First-principles data

1. scheelite strontium tungstate, neutral native W interstitial, 24-atom cell: HSE06@PBE theoretical widest band gap in the vicinity of the Fermi level 2.738 eV, theoretical HOMO-LUMO energy gap ΔE_HL 2.176 eV
2. SnGe2Se3 [P3m1], (11-20) surface, 8.0 Å film: DFT (PBE) electron affinity (EA) 4.01 eV
3. ordered SnSe0.5Te0.5 [R-3m], (11-20) surface, 4.3 Å film: PBE+SOC (remark: doubtful: it includes the strain energy of another functional's geometry) surface energy σ 0.14 J m⁻²
4. TiVN2 [P4/mmm]: PET-OMat-S (machine-learned potential) c44 129.5 GPa, Poisson's ratio (Voigt–Reuss–Hill average) 0.266, longitudinal sound velocity v_l (polycrystalline) 9.259 km/s, polycrystalline shear wave velocity 5.227 km/s, θ_D^el 825.6 K
5. GeN2OSi [Cm]: r²SCAN+rVV10 volume 12.7 Å³/atom
6. ordered Si0.5Ge0.25Sn0.25 [P3m1], Ge-site As (next to 1 Si and 3 Sn), 1 in 8: PET-MAD-S 1.6 (machine-learned potential) ΔE_sub -0.15 eV
7. CdHgSTe [R3m], Cd-site Ag, 1 in 7: PBEsol+D3(BJ)+U (remark: doubtful) total spin magnetic moment of the cell 0.002 Bohr magnetons, maximum site-projected spin moment 0.000 Bohr magnetons
8. ruthenium aluminide (RuAl), thin (110)-oriented layer, about 12 Å thick, with Mg for the outermost Al: r2SCAN meta-GGA electron work function 3.97 eV
9. GeSi11 [P3m1]: DFT (PBE) a 3.873 Å, unit-cell parameter c 19.20 Å
10. ordered PbS0.5Se0.5 [P4/mmm], (110) surface, 12.0 Å film: r2SCAN meta-GGA valence band maximum below the vacuum level 4.50 eV
11. RuCuAl4 [I422]: PET-OMAD-S (machine-learned potential) c44 41.79 GPa
12. As2Ru2Sr [I4/mmm], (100) surface, 6.3 Å film: MACE-MPA-0 (machine-learned potential) surface energy σ 1.32 J m⁻²
13. gallium germanium telluride (GaGeTe) [R-3m], isolated sheet, 1 layer: PBE+D3(BJ) valence band maximum below the vacuum level 5.01 eV
14. delafossite copper indium oxide, In-site Sc, 1 in 7: DFT (PBEsol) ΔE_sub -4.73 eV
15. platinum (Pt): DFT (PBE) a 3.968 Å; vs expt.: a = 3.924 Å (291 K, X-ray diffraction)
16. alpha-Ga2O3 [R-3c], (0001) surface, 9.0 Å film: WC electron affinity (EA) 4.11 eV; vs expt.: Ga2O3 (β): electron affinity 4 eV (bulk)